First-principles data

[DD-r2SCAN] baddeleyite-type HfO2, V_{O}-La_{Hf} associate, 3-fold Hf-coordinated O site, mean distance 2.08 Å, total magnetic moment 0 μB for q = +1 and 1 μB for q = 0 (remark: such values missed their lab check): Franck–Condon relaxation energy in charge state +1 after a vertical transition from charge state 0 = 1.27 eV, S_HR in charge state +1, from the geometry of charge state 0 = 41, effective vibrational energy ħΩ of the charge +1 state along the +1/0 configuration coordinate = 26 meV, Franck–Condon relaxation energy in charge state 0 after a vertical transition from charge state +1 = 1.32 eV, S_HR in charge state 0, from the geometry of charge state +1 = 39, effective vibrational energy ħΩ of the charge 0 state along the +1/0 configuration coordinate = 29 meV
[r2SCAN] β-Si3N4 in P63/m, Os on Si's site, net spin 1 μB at charge -3 and 2 μB at charge -4 (remark: one charge is never the lowest (negative U); the spin is unsure; an unsure charge correction; such values missed their lab check): Franck–Condon relaxation energy in charge state -3 after a vertical transition from charge state -4 = 0.90 eV, S_HR in charge state -3, from the geometry of charge state -4 = 18, effective vibrational energy ħΩ of the charge -3 state along the -3/-4 configuration coordinate = 42 meV, Franck–Condon relaxation energy in charge state -4 after a vertical transition from charge state -3 = 0.99 eV, S_HR in charge state -4, from the geometry of charge state -3 = 18, effective vibrational energy ħΩ of the charge -4 state along the -3/-4 configuration coordinate = 46 meV
[DD-r2SCAN] alpha-quartz SiO2 in P3_221, N_{i} defect, total magnetic moment 0 μB for q = -1 and 1 μB for q = -2, metastable configuration at q = -1 (remark: a lower electronic state was found; one charge is never the lowest (negative U); such values missed their lab check): Franck–Condon relaxation energy in charge state -1 after a vertical transition from charge state -2 = 3.34 eV
[HISS] diamond cubic Si in Fd-3m, H_{i}-Ag_{Si} associate, total spin moment of 1 μB in the -1 charge state and 0 μB in the -2 charge state (remark: this level is far from its measurements; such values missed their lab check): Franck–Condon relaxation energy in charge state -1 after a vertical transition from charge state -2 = 0.13 eV, S_HR in charge state -1, from the geometry of charge state -2 = 6.8, effective vibrational energy ħΩ of the charge -1 state along the -1/-2 configuration coordinate = 19 meV, Franck–Condon relaxation energy in charge state -2 after a vertical transition from charge state -1 = 0.12 eV, S_HR in charge state -2, from the geometry of charge state -1 = 6.6, effective vibrational energy ħΩ of the charge -2 state along the -1/-2 configuration coordinate = 19 meV